Computed values

crystal & space group & system & theory & remark & formation energy [eV/atom] \\
\hline
AuNaTe$_{4}$ & P2/c, No. 13 & - & r2SCAN & - & -0.33 \\
PbCdSe$_{2}$ & P3m1, No. 156 & - & PBEsol & - & -0.43 \\
TiIr$_{2}$NbO$_{8}$ & Cmmm, No. 65 & - & RPBE & doubtful: it includes the strain energy of another functional's geometry & -1.63 \\
Sn2Si5Ge7 & Imm2 & Imm2 order with 48% unlike pairs & PBEsol & - & 0.04 \\